cubic TeO3 (tellurium trioxide) (space group No. 204) by DD-r2SCANH with spin-orbit coupling -> bandgap difference (lowest direct − fundamental, DD-r2SCANH) 0.05 eV
triclinic SrBS3 (space group No. 2), no spin by r2SCAN -> density 2.74 g/cc, atomization energy per atom 4.60 eV atom⁻¹